Formula  Space group  Functional  Bulk modulus B$_0$ [GPa]
W$_2$Mo$_2$S$_7$Se  #6  PET-OMAD-S+D3(BJ) (machine-learned potential)  80
Hf3Ge3N8  Imm2  MACE-MPA-0 (machine-learned potential)  168
zinc-blende SiGe  F-43m  GFN1-xTB (tight binding)  76
Al$_3$Ga$_3$As$_4$Sb$_2$  #8  PET-OMat-S+D3(BJ) (machine-learned potential)  63
CuNiSn8  C222  PET-OMat-S (machine-learned potential)  43
CoPd$_3$Ni$_2$  #12  PET-OMat-S (machine-learned potential)  168
Cd$_4$HgTe$_2$Se$_3$  #8  Stillinger-Weber (force field)  48
Li$_2$CdCl$_4$  #227  PBE  30